* gas-phase dissociation Co(EtCp)(OH) → Co(OH) + EtCp: PBE0-D3(BJ)//ωB97X-D3(BJ) (remark: not checked against measurements) bond dissociation energy at 0 K 3.44 eV
* amorphous ternary oxide containing indium and zinc in a mole ratio of 1 to 3, O atom (bonded to 1 In and 3 Zn; 3.50 Å from the defect) at interstitial H (charge +1; as a hydroxyl; nearest metals Zn at 2.4 Å, Zn at 2.5 Å, Zn at 2.7 Å, In at 2.8 Å and Zn at 3.0 Å): HSE06 on r2SCAN geometries (remark: such values missed their lab check; a learned potential made the glass) quadrupole coupling C_Q of ¹⁷O -1.67 MHz
* baddeleyite (ZrO2), native oxygen interstitial next to substitutional titanium on the zirconium site, charge 0, atom: Ti with 7 O at 1.88 to 2.35 Å, part of the defect: r2SCAN Bader charge of Ti (ground state) 2.30 e
* amorphous indium gallium zinc oxide with an atomic ratio of In:Ga:Zn = 10:1:1, O atom (bonded to 3 In and 1 Zn; 3.29 Å from the defect) at an O vacancy holding one H (charge -1; as H on metal; the missing O was bonded to 4 In; nearest metals In at 2.0 Å, In at 2.5 Å, In at 2.5 Å, Ga at 2.7 Å and In at 3.2 Å): HSE06 on r2SCAN geometries (remark: such values missed their lab check; a learned potential made the glass; it may ionize in a larger cell; metals trap two of the electrons, and in HSE06 such forms are almost never as stable as charge +1; includes a lasting rearrangement of the glass; the sign means little, as η is near 1) quadrupole coupling C_Q of ¹⁷O -2.27 MHz
* TaC [Fm-3m], free-standing 0.43 nm diameter [111] nanowire, 10 atoms per repeat, as Ta5C5, 300 K, current along the wire: r2SCAN (remark: not checked against measurements; partly reconstructed from the ideal cut; magnetic here, unlike the bulk, perhaps spuriously; another spin state competes; a lower magnetic state may have been missed) ballistic conductance (Fermi level shifted by -0.2 eV) 0.995 G₀, ballistic conductance (Fermi level shifted by -0.1 eV) 0.993 G₀, ballistic conductance (Fermi level shifted by +0.1 eV) 0.997 G₀, ballistic conductance (Fermi level shifted by +0.2 eV) 0.977 G₀
* Al(MeC(NMe)2)(CH3)2 adsorbed on Al-terminated NiAl(100), Me-amd: N,N'-dimethylacetamidinate: detailed balance with unit sticking on r2SCAN+rVV10//rev-vdW-DF2 (remark: the same calculation in rev-vdW-DF2 missed its lab check on binding energies; some starts fell apart, so it may be short-lived) log10 of the desorption rate constant in s⁻¹ (200 °C) -13.2, log10 of the desorption rate constant in s⁻¹ (300 °C) -7.0, log10 of the desorption rate constant in s⁻¹ (400 °C) -2.8
* ZrSiO4 [I41/amd], interstitial Zn: HSE06 (remark: a lower state may be missing; the host's gap may be too narrow; this method missed its lab check) transition level above valence band (+2/+1) 5.08 eV, transition level below conduction band (+2/+1) 1.38 eV, transition level above valence band (+1/0) 5.37 eV, transition level below conduction band (+1/0) 1.09 eV
* the reaction Al(CH3)3Cl* + Cu* → Al(CH3)2Cl* + Cu(CH3)* on Al/Cu-terminated θ-CuAl2(101): harmonic transition-state theory on rev-vdW-DF2 (remark: this method missed its lab check on barriers; the barrier may be too low, as DFT didn't follow the whole path) log10 of the backward rate constant in s⁻¹ (300 °C, per site at unit coverages) 5.2
* the reaction SiH2Cl2* → SiH2Cl* + Cl* on Si-terminated Mo3Si(110) precovered with 14.8 F per nm², 1.35 nm² cell: RPBE//rev-vdW-DF2 (remark: the surface itself rearranges; the layer rearranges into a lower form than its reference; it may split as it lands; the layer has a lower arrangement that the search missed; counts from the reactant's rearranged layer; the top may be too high, as its layer is in a higher form than the reactant's; may include a further rebuilding of the surface; the reactant is unbound in this method, so this means little) activation barrier from the adsorbed reactant 3.46 eV
* dissociation of adsorbed Si2Cl6 into 2 SiCl3* on the Si-terminated (111) surface of C54-TiSi2 precovered with 1.7 C6H6 nm⁻², surface cell area 1.82 nm²: rev-vdW-DF2 (remark: this method missed its lab check on clean surfaces' barriers; only an estimate, as no saddle converged; the clean surface's cell may differ in width; the clean surface's value is doubtful) energy of the transition state less that on the clean surface, both relative to the gas -0.52 eV
* diamond-cubic Ge [Fd-3m], In on Ge's site next to a vacancy of Ge, at the measured lattice, charge 0, spin 1/2, about C2h symmetry, nucleus: Ge with 4 Ge at 2.44 to 2.45 Å, 4.13 Å from the atom with the most spin, mean of 4 alike: HSE06 (remark: probably depends on the cell's size; sensitive to the k-mesh; the isotropic part lacks core polarization) principal ⁷³Ge hyperfine value (smallest in size) -7.55 MHz, principal ⁷³Ge hyperfine value (middle in size) -7.75 MHz, principal ⁷³Ge hyperfine value (largest in size) -10.9 MHz
* thermal ALD of W on W(110) from WCl6, then N2H4, doses: 10 Pa for 2 s then 100 Pa for 10 s, with 5 s purges: a mean-field microkinetic model on optB88-vdW//rev-vdW-DF2 (worse than guessing on published processes) (remark: this model missed its lab check; saturation is unsure, as dense layers rebuild the surface; no growth of W, with solid WCl3 favoured; that may be false, as this functional puts deposition too far uphill) net W growth per cycle (200 °C) 0.00 atoms/nm²